Computed values

Y$_2$BiO$_2$ in I4/mmm, No. 139, +2.4% biaxial strain in (100), no Poisson relaxation
functional: r²SCAN
remark: without LO-TO splitting
highest optical phonon frequency at Γ: 519 1/cm

ZnIn$_2$TiO$_6$ in R3, No. 146, ε_[0001] = -4.5%, uniaxial
functional: r²SCAN
average volume per atom: 11.3 Å³ per atom

Ca$_2$Hf$_3$O$_8$ in C2/m, No. 12, shear strain of +0.75% between the [100] and [010] directions
functional: HSE
calculated min. direct gap: 5.989 eV

γ-InSe in R3m, +2.4% biaxial strain in the (0001) plane, other dimensions held
functional: PET-OMat-S+D3(BJ) (machine-learned potential)
remark: without LO-TO splitting
highest optical phonon frequency at Γ: 212 1/cm
lab value: unstrained InSe (γ (3R), R3m): highest zone-centre phonon 225 cm⁻¹ (single crystal, A1 nonpolar mode, Raman scattering)

CdSnPAs in I2$_1$2$_1$2$_1$, No. 24, (100) plane strained biaxially by -2%
functional: r²SCAN
average volume per atom: 26.4 Å³ per atom

yttrium fluorosulfide (YSF) in Pnma, No. 62
functional: r²SCAN
low-frequency dielectric constant: 11.3

CdHgZn$_2$Te$_4$ in R3m, No. 160
functional: SOGGA
average volume per atom: 30.7 Å³ per atom

ordered PtSe$_{0.5}$S$_{0.5}$ in Fmmm, No. 69, ε_[100] = -1.5%, uniaxial
functional: DD-r2SCANH
calculated min. direct gap: 0.974 eV

La2Pt4ZnAg3 in C222
functional: r2SCAN+D3(BJ)
E$_f$: -0.66 eV atom⁻¹

WRu$_3$Si$_4$ in R3, No. 146
functional: GAM
near-Fermi-level density of states (DOS, window half-width ≈ 0.2 eV): 0.534 states/eV per atom

MoNiGa in P$\bar{6}$2m, No. 189
functional: r²SCAN
volumetric mass density: 9.322 g/cm3
mean NN distance: 2.542 Å
cell parameter a: 7.133 Å
cell parameter along the c axis: 2.721 Å
average nearest-neighbor distance at the 11-coordinate Mo site: 2.700 Å

MgSbO2F in P21/m, -2% uniaxial strain along [001]
functional: BEEF-vdW
elastic strain energy: 1.422 meV atom⁻¹
axial stress under uniaxial loading (tensile positive): -1.538 GPa